Calculated properties

At the HISS level, O-vacancy defect near the interface of an amorphous Al2O3 film on amorphous InGa3Zn2O8 (4.9 Å into the a-InGa3Zn2O8 from interface 1) (remark: one site in one model; a metastable level in HSE06; the glass itself may hold the carrier; the same calculation in HSE06 missed its lab check) shows a transition level above valence band of amorphous InGa3Zn2O8 (+1/0) of 3.31 eV.

According to HISS, an O vacancy with 2 N in place of 2 O beside it near the interface of amorphous HfO2 on amorphous InGa3Zn2O8 (0.7 Å into the amorphous InGa3Zn2O8 from interface 1) (remark: one site in one model; a metastable level in HSE06; the glass itself may hold the carrier; the defect moves or rebonds away from this site; includes a wider rearrangement of the stack; the same calculation in HSE06 missed its lab check) has a transition level above valence band of amorphous InGa3Zn2O8 (+2/+1) of 3.07 eV.